In7As6Sb (P1), neutral arsenic monovacancy (site 3 of 6), calculated in a cell of 28 atoms by r²SCAN → mean radial displacement of the defect's first coordination shell (positive outward) -0.206 angstrom, greatest distance moved by any host atom 0.686 angstrom
Mg2ZrO4 (C2/m), neutral oxygen monovacancy (next to 2 Mg and 2 Zr), calculated in a cell of 42 atoms by HSE → mean radial displacement of the defect's first coordination shell (positive outward) 0.010 angstrom, greatest distance moved by any host atom 0.182 angstrom
MgHf3Pd12 (P4/mmm), neutral Hf vacancy (site 2 of 2), 32-atom cell by r²SCAN → mean radial displacement of the defect's first coordination shell (positive outward) -0.028 angstrom, greatest distance moved by any host atom 0.156 angstrom
La6P3As2Bi (P-1), neutral arsenic monovacancy, calculated in a cell of 36 atoms by r²SCAN → mean radial displacement of the defect's first coordination shell (positive outward) 0.147 angstrom, greatest distance moved by any host atom 0.191 angstrom
Ti2Hf2MoC5 (R-3m), neutral carbon monovacancy (next to 3 Hf and 3 Mo), calculated in a cell of 40 atoms by r²SCAN → mean radial displacement of the defect's first coordination shell (positive outward) 0.081 angstrom, greatest distance moved by any host atom 0.128 angstrom
Au2Ag2SnBi (I4mm), neutral bismuth monovacancy, calculated in a cell of 30 atoms by r²SCAN → mean radial displacement of the defect's first coordination shell (positive outward) -0.040 angstrom, greatest distance moved by any host atom 0.132 angstrom
CaPtCuGa2 (I-4m2), neutral copper on the gallium site, calculated in a cell of 25 atoms by r²SCAN → mean radial displacement of the defect's first coordination shell (positive outward) -0.078 angstrom, greatest distance moved by any host atom 0.147 angstrom
Ga7As6Sb (Cm), neutral As vacancy (site 6 of 6), 42-atom cell by r²SCAN → mean radial displacement of the defect's first coordination shell (positive outward) -0.238 angstrom, greatest distance moved by any host atom 0.621 angstrom
Tl3In2I5 (C2/m), neutral I vacancy (next to 1 In and 5 Tl), 30-atom cell by r²SCAN → mean radial displacement of the defect's first coordination shell (positive outward) -0.145 angstrom, greatest distance moved by any host atom 0.285 angstrom
CaLa2In9 (P4/mmm), neutral indium monovacancy (site 4 of 4), calculated in a cell of 24 atoms by r²SCAN → mean radial displacement of the defect's first coordination shell (positive outward) -0.025 angstrom, greatest distance moved by any host atom 0.063 angstrom
Mn2FeGa (P4/mmm), neutral Mn-on-Ga antisite, 32-atom cell by GGA-PBEsol (remark: doubtful) → mean radial displacement of the defect's first coordination shell (positive outward) -0.020 angstrom, greatest distance moved by any host atom 0.031 angstrom
Sr4SbBr5 (C2/m), neutral strontium monovacancy (next to 4 Br and 2 Sb), calculated in a cell of 30 atoms by HSE → mean radial displacement of the defect's first coordination shell (positive outward) 0.009 angstrom, greatest distance moved by any host atom 1.000 angstrom
HfCuGeSi (P4/nmm), neutral germanium monovacancy, calculated in a cell of 32 atoms by r²SCAN → mean radial displacement of the defect's first coordination shell (positive outward) -0.021 angstrom, greatest distance moved by any host atom 0.103 angstrom
RhAg7 (Fm-3m), neutral Ag vacancy (next to 12 Ag), 32-atom cell by r²SCAN → mean radial displacement of the defect's first coordination shell (positive outward) -0.036 angstrom, greatest distance moved by any host atom 0.036 angstrom
In3N2P (P3m1), neutral phosphorus monovacancy (site 1 of 2), calculated in a cell of 36 atoms by r²SCAN → mean radial displacement of the defect's first coordination shell (positive outward) -0.165 angstrom, greatest distance moved by any host atom 0.353 angstrom
AlB5P5As (Pm), neutral phosphorus monovacancy (site 3 of 5), calculated in a cell of 24 atoms by r²SCAN (remark: doubtful: the cell, or its vacuum, may be too small for this result) → mean radial displacement of the defect's first coordination shell (positive outward) 0.761 angstrom, greatest distance moved by any host atom 0.927 angstrom
Ti2NbSn (Fm-3m), neutral titanium monovacancy, calculated in a cell of 32 atoms by r²SCAN → mean radial displacement of the defect's first coordination shell (positive outward) -0.080 angstrom, greatest distance moved by any host atom 0.086 angstrom
RbKLi2Se2 (P4mm), neutral K vacancy, 48-atom cell by r²SCAN → mean radial displacement of the defect's first coordination shell (positive outward) -0.054 angstrom, greatest distance moved by any host atom 0.214 angstrom
Mg3Ga2Si3N8 (P-4), neutral magnesium on the gallium site (site 2 of 2), calculated in a cell of 32 atoms by r²SCAN → mean radial displacement of the defect's first coordination shell (positive outward) 0.065 angstrom, greatest distance moved by any host atom 0.066 angstrom
TaMoS3Te (Imm2), neutral sulfur monovacancy (site 2 of 3), calculated in a cell of 24 atoms by r²SCAN+rVV10 → mean radial displacement of the defect's first coordination shell (positive outward) -0.008 angstrom, greatest distance moved by any host atom 0.126 angstrom
MgTi2Pd9 (P4/mmm), neutral magnesium on the palladium site (site 4 of 4), calculated in a cell of 48 atoms by r²SCAN → mean radial displacement of the defect's first coordination shell (positive outward) 0.020 angstrom, greatest distance moved by any host atom 0.165 angstrom
Ti6Ge2Si (P31m), neutral germanium monovacancy, calculated in a cell of 54 atoms by r²SCAN → mean radial displacement of the defect's first coordination shell (positive outward) -0.034 angstrom, greatest distance moved by any host atom 0.242 angstrom
WTiSn2S8 (C2/m), neutral S-on-Sn antisite, 24-atom cell by r²SCAN (remark: doubtful: the cell's symmetry or starting geometry may have kept it from a lower structure) → mean radial displacement of the defect's first coordination shell (positive outward) -0.156 angstrom, greatest distance moved by any host atom 0.204 angstrom
RhPt2Bi4 (C2/m), neutral bismuth on the rhodium site, calculated in a cell of 28 atoms by r²SCAN → mean radial displacement of the defect's first coordination shell (positive outward) 0.201 angstrom, greatest distance moved by any host atom 0.258 angstrom
LiNbO3-type ZnPbO3 (R3c), neutral Zn vacancy, 40-atom cell by r²SCAN → mean radial displacement of the defect's first coordination shell (positive outward) 0.136 angstrom, greatest distance moved by any host atom 0.190 angstrom
Ti6NbBi (Amm2), neutral titanium monovacancy (site 2 of 4), calculated in a cell of 32 atoms by r²SCAN (remark: doubtful: the result may have an error that comes from the set-up or the analysis) → mean radial displacement of the defect's first coordination shell (positive outward) -0.112 angstrom
CaZrCu2 (P4/mmm), neutral calcium on the zirconium site, calculated in a cell of 32 atoms by r²SCAN → mean radial displacement of the defect's first coordination shell (positive outward) 0.150 angstrom, greatest distance moved by any host atom 0.154 angstrom
MgSc2SnN4 (Pmm2), neutral Sc vacancy (site 2 of 2), 32-atom cell by r²SCAN → mean radial displacement of the defect's first coordination shell (positive outward) 0.136 angstrom, greatest distance moved by any host atom 0.240 angstrom
bismuth monoiodide (P-1), neutral iodine monovacancy (site 3 of 4), calculated in a cell of 32 atoms by r²SCAN+D3(BJ) → mean radial displacement of the defect's first coordination shell (positive outward) -0.123 angstrom, greatest distance moved by any host atom 0.453 angstrom
ordered BaMg0.5Zn1.5Al2 (P-4m2), neutral aluminum monovacancy (site 1 of 3), calculated in a cell of 30 atoms by r²SCAN → mean radial displacement of the defect's first coordination shell (positive outward) 0.061 angstrom, greatest distance moved by any host atom 0.215 angstrom
Y3ZrRh4 (P4/mmm), neutral zirconium monovacancy, calculated in a cell of 32 atoms by r²SCAN → mean radial displacement of the defect's first coordination shell (positive outward) 0.089 angstrom, greatest distance moved by any host atom 0.311 angstrom
RhCo5Ni2 (Pmmn), neutral Co-on-Ni antisite, 32-atom cell by r²SCAN → mean radial displacement of the defect's first coordination shell (positive outward) 0.002 angstrom, greatest distance moved by any host atom 0.017 angstrom